crystal & case & functional & remark & result \\
\hline
wurtzite AlN with Sr on 4.17% of the cation sites and Si on 4.17% of the cation sites & stress-free, one quasi-random Al44Sr2Si2N48 cell, single domain & r2SCAN+rVV10 & not checked against measurements & piezoelectric constant e33 1.50 C/m²; piezoelectric constant e31 -0.51 C/m²; piezoelectric constant e15 -0.37 C/m²; piezoelectric constant e31,f of a clamped film -0.96 C/m² \\
Hf-doped wurtzite GaN with Hf on 6.25% of cation sites and charge-compensating vacancies on 2.08% of cation sites & stress-free, one quasi-random Ga44Hf3N48 cell, single domain & r²SCAN & not checked against measurements & piezoelectric constant e33 0.85 C/m²; piezoelectric constant e31 -0.37 C/m²; piezoelectric constant e15 -0.27 C/m²; piezoelectric constant e31,f of a clamped film -0.60 C/m² \\
Pca2₁ HfO2 with 6.25% Ca on cation sites, compensated by vacancies on 3.12% of O sites & (001) film at -2% biaxial strain, one quasi-random Hf30Ca2O62 cell, single domain, axis 1 the long one and 3 along the polarization as counted from fluorite & LDA & not checked against measurements & piezoelectric constant e33 -0.79 C/m²; piezoelectric constant e31 -0.18 C/m²; piezoelectric constant e32 -1.49 C/m²; piezoelectric constant e15 0.11 C/m²; piezoelectric constant e24 0.73 C/m² \\
wurtzite AlN doped with Be on 12.5% of cation sites and charge-compensated by vacancies on 4.17% of the N sites & stress-free, one quasi-random Al42Be6N46 cell, single domain & HSE06 & not checked against measurements & piezoelectric constant e33 1.44 C/m²; piezoelectric constant e31 -0.56 C/m²; piezoelectric constant e15 -0.28 C/m²; piezoelectric constant e31,f of a clamped film -1.00 C/m² \\
polar orthorhombic (Pca21) HfO2 with Lu on 3.12% of the cation sites and Ta on 3.12% of the cation sites & stress-free, one quasi-random Hf30LuTaO64 cell, single domain, axis 1 the long one and 3 along the polarization as counted from fluorite & PBEsol & not checked against measurements & piezoelectric constant e33 -1.33 C/m²; piezoelectric constant e31 -1.60 C/m²; piezoelectric constant e32 -1.40 C/m²; piezoelectric constant e15 -0.23 C/m²; piezoelectric constant e24 0.69 C/m² \\
Pca2₁ Hf0.5Zr0.5O2 with 6.25% Al on cation sites, compensated by vacancies on 1.56% of O sites & (111) film at 0% biaxial strain, one quasi-random Hf15Zr15Al2O63 cell, single domain, axis 1 the long one and 3 along the polarization as counted from fluorite & PBEsol & not checked against measurements & piezoelectric constant e33 -1.47 C/m²; piezoelectric constant e31 -1.71 C/m²; piezoelectric constant e32 -1.70 C/m²; piezoelectric constant e15 -0.34 C/m²; piezoelectric constant e24 0.96 C/m² \\
wurtzite AlN with Sc on 8.33% of the cation sites & (0001) film at -1% biaxial strain, one quasi-random Al44Sc4N48 cell, single domain & r2SCAN+rVV10 & not checked against measurements & piezoelectric constant e33 1.52 C/m²; piezoelectric constant e31 -0.69 C/m²; piezoelectric constant e15 -0.37 C/m²; piezoelectric constant e31,f of a clamped film -1.20 C/m² \\
polar orthorhombic (Pca21) ZrO2 with Ce on 6.25% of the cation sites & (001) film at -2% biaxial strain, one quasi-random Zr30Ce2O64 cell, single domain, axis 1 the long one and 3 along the polarization as counted from fluorite & r2SCAN+rVV10 & not checked against measurements & piezoelectric constant e33 -1.11 C/m²; piezoelectric constant e31 -0.83 C/m²; piezoelectric constant e32 -1.99 C/m²; piezoelectric constant e15 -0.02 C/m²; piezoelectric constant e24 0.86 C/m² \\
wurtzite Al0.75Sc0.25N with Si on 6.25% of the cation sites and compensating vacancies on 2.08% of the cation sites & stress-free, one quasi-random Al32Sc12Si3N48 cell, single domain & r2SCAN+rVV10 & not checked against measurements & piezoelectric constant e33 2.23 C/m²; piezoelectric constant e31 -0.59 C/m²; piezoelectric constant e15 -0.28 C/m²; piezoelectric constant e31,f of a clamped film -1.69 C/m² \\
Lu-doped wurtzite GaN with Lu on 33.3% of cation sites & (0001) film at -3% biaxial strain, one quasi-random Ga32Lu16N48 cell, single domain & LDA & not checked against measurements & piezoelectric constant e33 0.89 C/m²; piezoelectric constant e31 -0.61 C/m²; piezoelectric constant e15 -0.51 C/m²; piezoelectric constant e31,f of a clamped film -1.03 C/m² \\
Pca2₁ ZrO2 with 3.12% Ba on cation sites, compensated by vacancies on 1.56% of O sites & (111) film at +3% biaxial strain, one quasi-random Zr31BaO63 cell, single domain, axis 1 the long one and 3 along the polarization as counted from fluorite & r2SCAN+rVV10 & not checked against measurements & piezoelectric constant e33 -1.86 C/m²; piezoelectric constant e31 -3.31 C/m²; piezoelectric constant e32 -2.71 C/m²; piezoelectric constant e15 -0.52 C/m²; piezoelectric constant e24 0.62 C/m² \\
Y-doped wurtzite AlN with Y on 33.3% of cation sites & stress-free, one quasi-random Al32Y16N48 cell, single domain & LDA & not checked against measurements & piezoelectric constant e33 2.31 C/m²; piezoelectric constant e31 -0.86 C/m²; piezoelectric constant e15 -0.44 C/m²; piezoelectric constant e31,f of a clamped film -2.21 C/m² \\
B-doped wurtzite Al0.75Sc0.25N with B on 8.33% of cation sites & (0001) film at 0% biaxial strain, one quasi-random Al32Sc12B4N48 cell, single domain & PBEsol & not checked against measurements & piezoelectric constant e33 2.38 C/m²; piezoelectric constant e31 -0.59 C/m²; piezoelectric constant e15 -0.27 C/m²; piezoelectric constant e31,f of a clamped film -1.88 C/m² \\
wurtzite AlN alloyed with B at 8.33% of cation sites, where B-containing and B-free basal cation planes alternate & stress-free, Al44B4N48 cell, single domain & r²SCAN & not checked against measurements & piezoelectric constant e33 1.41 C/m²; piezoelectric constant e31 -0.52 C/m²; piezoelectric constant e15 -0.17 C/m²; piezoelectric constant e31,f of a clamped film -0.91 C/m² \\
ZnO:S (wurtzite, 2.08% of anion sites substituted) & stress-free, Zn48O47S cell, single domain & HSE06 & not checked against measurements & piezoelectric constant e33 1.14 C/m²; piezoelectric constant e31 -0.56 C/m²; piezoelectric constant e15 -0.43 C/m²; piezoelectric constant e31,f of a clamped film -1.10 C/m² \\
wurtzite AlN with Ga on 12.5% of the cation sites and La on 12.5% of the cation sites & stress-free, one quasi-random Al36Ga6La6N48 cell, single domain & r2SCAN+rVV10 & not checked against measurements & piezoelectric constant e33 1.48 C/m²; piezoelectric constant e31 -0.52 C/m²; piezoelectric constant e15 -0.55 C/m²; piezoelectric constant e31,f of a clamped film -1.03 C/m² \\